rev-vdW-DF2 run on HfCl4 adsorbed on bare Nb(110), coverage 0.81 per nm², intact (remark: partly dissociated, with a bond stretched by over 18%; at best metastable, as a reacted form is lower in r2SCAN+rVV10) finished: min. d(Hf–Nb), adsorbate Hf to surface Nb = 2.77 Å
harmonic transition-state theory on optB88-vdW//rev-vdW-DF2 run on reaction Ti(CH3CH(CH3)O)2* → Ti(CH3CH(CH3)O)* + CH3CH(CH3)O* on Al-terminated Al3Ti(110) (remark: the same calculation in rev-vdW-DF2 missed its lab check on barriers; the program warned about an electronic state) finished: log10 of the forward rate constant in s⁻¹ at 200 °C = 0.8, log10 of the forward rate constant in s⁻¹ at 300 °C = 2.9, log10 of the forward rate constant in s⁻¹ at 400 °C = 4.4, log10 of the reverse reaction rate per site in s⁻¹ at unit coverages and 300 °C = 9.6
r2SCAN with spin–orbit coupling + Boltzmann transport with a constant mean free path run on BaPtAs (P213), r2SCAN structure (remark: the same calculation in r2SCAN missed its lab check; without dispersion, so weakly bound layers or chains may lie too far apart; the mean Hall coefficient's sign depends on the scattering that is assumed) finished: ordinary Hall coefficient R0 in the weak-field limit at 295 K (negative for electron-like carriers) = 29.0 ×10⁻¹⁰ m³/C
r2SCAN+rVV10 run on a rearranged form of amorphous InGaZnO4 with OH, after adsorbing 3.4 HCl per nm², 1.16 nm² cell (remark: a rebuilt layer, which a real surface needn't reach; from a provisional projection; one patch of a glass that a learned potential made) finished: mean ICOHP per Cl-Zn bond, added Cl with 1 Zn neighbors = -1.86 eV, mean Cl-Zn bond order (ICOBI) for added Cl bonded to 1 Zn = 0.28
RPBE run on W segregated at the Σ5 (210)[001] symmetric tilt grain boundary in bcc Mo, one solute atom per 0.89 nm² (remark: only its sign in r2SCAN was checked against measurements) finished: Rice-Wang strengthening energy per solute atom (positive = strengthening, negative = embrittling), solute in its most stable site on either fracture surface = 0.01 eV
HSE06 on r2SCAN+rVV10 geometries run on Al-doped, O-deficient tetragonal Hf0.5Zr0.5O2 (P42/nmc) with Al on 6.25% of cation sites and compensating vacancies on 1.56% of O sites, clamped to the polar phase's (001) plane at 0% biaxial strain, in its own lowest orientation, one quasi-random Hf15Zr15Al2O63 cell (remark: the same calculation in r2SCAN+rVV10 missed its lab check; the tetragonal cell is distorted, and is tetragonal only on average) finished: energy relative to the polar o-phase (Pca2_1) film = 13.2 meV per formula unit
DLPNO-CCSD(T)/CBS//B3LYP-D4 plus ωB97M-V/SMD solvation run on etch reaction of Si(OH)3-SiH3 with NH4⁺/F⁻ (silicon cluster model, Si-Si bond breaking, aqueous), 3 further explicit waters, etchant at 1 mol/L, its parts already together, associative path (remark: this method missed its lab check) finished: G_rel of the product complex (25 °C, reference: infinitely separated reactants) = -89.5 kJ/mol
ωB97M-V/SMD//B3LYP-D4 with 12 explicit outer waters plus a DLPNO-CCSD(T) correction found without them run on complex formation step NH3 + [Ga(NH3)5(H2O)]³⁺ ⇌ [Ga(NH3)6]³⁺ + H2O in aqueous medium (remark: the same calculation in ωB97M-V/SMD missed its lab check; the method's mean absolute error on like measurements is 2.3 log units) finished: log K for binding at 25 °C = 3.1
harmonic transition-state theory on rev-vdW-DF2 run on IrH(ads) → Ir(ads) + H(ads) on mixed Al/Ir-terminated IrAl(110) (remark: this method missed its lab check on barriers) finished: log10 of the forward rate constant in s⁻¹ at 200 °C = 13.0, log10 of the forward rate constant in s⁻¹ at 300 °C = 13.0, log10 of the forward rate constant in s⁻¹ at 400 °C = 13.0, log10 of the reverse reaction rate per site in s⁻¹ at unit coverages and 300 °C = 11.6
PBE0-D3(BJ)/SMD//B3LYP-D4 with 12 explicit outer waters run on aqueous ligand substitution [WO2F(OH)(H2O)2] + HF → [WO2F2(H2O)2] + H2O (remark: not checked against measurements, and ωB97M-V/SMD's mean absolute error on binding constants is 1.8 log units) finished: common logarithm of the reaction equilibrium constant at 25 °C = 3.7
HSE06 run on HfZrO4 (P21), W on Hf's site, an ordered alloy finished: 300 K emission peak width (FWHM) for capture of a VBM hole by the +1 charge state = 0.66 eV
harmonic transition-state theory on RPBE//rev-vdW-DF2 run on reaction Rh(cod)(Cp)* → Rh(cyclo[CH2CH2CHCHCH2CHCHCH])(Cp)* + H* on Rh(111) precovered with 5.1 H per nm², 1.57 nm² cell, cod: 1,5-cyclooctadiene (remark: any barrier to entering the layer is left out; may be too fast, as any rise to the separated fragments isn't counted) finished: log10(sr) at 300 °C, with sr the reactive sticking coefficient without blocking by the layer = -14.1
r2SCAN+rVV10 run on single Sb atom on Se-deficient freestanding monolayer GaSe, one Se atom removed from the top surface, where it lands from below (remark: this method missed its lab check) finished: height relative to the layer mid-plane (negative below) = -5.47 Å
r2SCAN+rVV10 run on 4H hexagonal SrGeO3, stress-free, space group P21 (remark: not checked against measurements; the 4H hexagonal cell's phonons weren't tested) finished: mean bond distance around Sr = 2.734 Å, effective coordination number (ECN) of strontium = 11.3, mean bond distance around Ge = 1.897 Å, effective coordination number (ECN) of germanium = 6
HSE06 (relaxed in HSE06) run on F on O's site in amorphous In-Ga oxide (In:Ga = 1:1), at an O site originally bonded to Ga at 1.83 Å, In at 2.11 Å, In at 2.16 Å, Fermi level at the conduction band minimum, against ½F2 and ½O2 (remark: a learned potential made the glass; not checked against measurements; one site in one model) finished: E_form, charge state +1 = -0.48 eV
rev-vdW-DF2//r2SCAN+rVV10 run on pristine Ru(0001), reaction C2F3O2* → C2F3O* + O* at a full inhibitor layer of CF3COOH (bound by CF3COOH → C2O2F3* + ½ H2; 6.3 per nm²), 1.57 nm² cell (remark: r2SCAN+rVV10 missed its lab check on layers' densities and losses) finished: activation barrier = 1.27 eV
ωB97M-V/SMD//B3LYP-D4 run on aqueous oxidation of the Ge-H bond of GeH(GeH3)2-H (a cluster model of germanium) by peracetic acid with HF, 3 further explicit waters, etchant at 1 mol/L, its parts already together, one-step oxidation (remark: this method missed its lab check; B3LYP-D4 and ωB97M-V disagree, so the saddle may be misplaced; probably too high, as this functional overestimates saddles with a long O-O bond; ωB97M-V's barriers for Ge and SiGe are far above those from measured etch rates) finished: ΔE‡_elec(gas) contribution to ΔG‡ (25 °C) = 99.6 kJ/mol, continuum solvation contribution to ΔG‡ at 25 °C = -21.6 kJ/mol, ZPE contribution to ΔG‡ at 25 °C = -4.8 kJ/mol, thermal enthalpy component of the free energy barrier at 25 °C = 2.9 kJ/mol, activation entropy term −TΔS‡ at 25 °C = 47.2 kJ/mol
r2SCAN+rVV10 run on α-cristobalite SiO2(101) slab with single (Q3) silanols at a coverage of 4.9 nm⁻², Cl atom (in Cl2HfO; bonded to Hf; accepting an H bond from O; one of 2 alike) of the adsorbed product of the step O-HfCl3* + O → O-HfOCl2* + Cl (earlier: HfCl4 binds at O-H and loses Cl as HCl), coverage 0.61 per nm² (remark: the product may have lower forms) finished: bond length d(Cl-Hf) = 2.38 Å, r(H···A) as hydrogen-bond acceptor from O–H = 2.28 Å, vertical position with respect to the top non-H surface atom prior to adsorption = 2.0 Å
harmonic transition-state theory on rev-vdW-DF2 run on dissociative step AlH → Al + H with all species adsorbed on Al/Rh-terminated RhAl(110) (remark: this method missed its lab check on barriers) finished: log10 of the forward rate constant in s⁻¹ at 200 °C = 9.8, log10 of the forward rate constant in s⁻¹ at 300 °C = 10.4, log10 of the forward rate constant in s⁻¹ at 400 °C = 10.8, log10 of the reverse reaction rate per site in s⁻¹ at unit coverages and 300 °C = 10.1
r2SCAN+rVV10 run on clean Cu(111) surface after uptake of 13.7 H atoms/nm², 0.66 nm² cell (remark: this method missed its lab check on level shifts) finished: Φ = 4.97 eV, ΔΦ relative to the unmodified surface = 0.02 eV
transition-state theory on rev-vdW-DF2//r2SCAN+rVV10 run on OH-terminated α-Al2O3(0001) with a bridging-OH coverage of 15.3 per nm², reaction O-H* + MgCp2 → O-Mg(C5H5)* + CpH (first ligand exchange), 1.37 nm² cell (remark: r2SCAN+rVV10 missed its lab check on barriers; a higher saddle may lie on the way) finished: log10[k(100 °C)/s⁻¹], starting from the adsorbed state = 0.9, log10[k(200 °C)/s⁻¹], starting from the adsorbed state = 3.4, log10[k(300 °C)/s⁻¹], starting from the adsorbed state = 5.0, log10[k(400 °C)/s⁻¹], starting from the adsorbed state = 6.1
PBE0-D3(BJ)//ωB97X-D3(BJ) run on gas-phase ion-pair formation e⁻ + MgCl(OtBu) → MgCl⁻ + OtBu⁺ (rearranged) + e⁻ (remark: not checked against measurements) finished: thermochemical onset at 0 K = 8.25 eV
harmonic transition-state theory on rev-vdW-DF2 run on reaction Co(PF3)* → Co* + PF3* on Co/Si-terminated CoSi(100) precovered with 15.4 Si per nm², 1.17 nm² cell (remark: this method missed its lab check on clean surfaces' barriers; the surface itself rearranges; the layer rearranges into a higher form than its reference, and a lower one may exist; the barrier may be too high, as the path starts above the reactants' lowest state) finished: log10 of the forward rate constant in s⁻¹ at 200 °C = 3.5, log10 of the forward rate constant in s⁻¹ at 300 °C = 5.2, log10 of the forward rate constant in s⁻¹ at 400 °C = 6.4, log10 of the reverse reaction rate per site in s⁻¹ at unit coverages and 300 °C = 9.9
LAK run on V_O in TiN(001)/a-ZrO2/TiN(001) with 5.2×10¹⁴ cm⁻² extra O, 1.9 Å from the electrode's outer plane at interface 1, at a site bonded to 1 Ti + 2 Zr, 8.6×10¹³ per cm² (remark: one site in one model; only metastable here) finished: defect-induced gain in Bader electrons of the electrode = 0.83